First-principles data

Formula & Symmetry & Case & Theory & Remark & Polaron binding energy [eV] \\
\hline
2H-molybdenum(IV) telluride & P6$_{3}$/mmc, No. 194 & small electron polaron & r2SCAN+rVV10 & no self-trapped carrier was found & 0.00 \\